r2SCAN+rVV10 predicts that triclinic AuSnF6 (No. 2) has an elastic constant (C44) of 11.0 GPa, an elastic constant (C55) of 27.6 GPa, an elastic constant (C66) of 11.8 GPa, an elastic constant (C14) of 10.3 GPa, an elastic constant (C15) of -3.7 GPa and an elastic constant (C16) of 5.5 GPa.

r²SCAN gives NbMnFe4 (F-43m) an elastic constant (C11) of 281 GPa, an elastic constant (C12) of 101 GPa and an elastic constant (C44) of 108 GPa.

r²SCAN gives CaY5Rh6 (Immm) an elastic constant (C11) of 162 GPa, an elastic constant (C12) of 80.0 GPa, an elastic constant (C13) of 85.8 GPa, an elastic constant (C22) of 166 GPa, an elastic constant (C23) of 81.7 GPa and an elastic constant (C33) of 162 GPa.

r2SCAN+rVV10 predicts that orthorhombic BaLa2Te4 (No. 62) has an elastic constant (C44) of 25.4 GPa, an elastic constant (C55) of 17.7 GPa and an elastic constant (C66) of 22.5 GPa.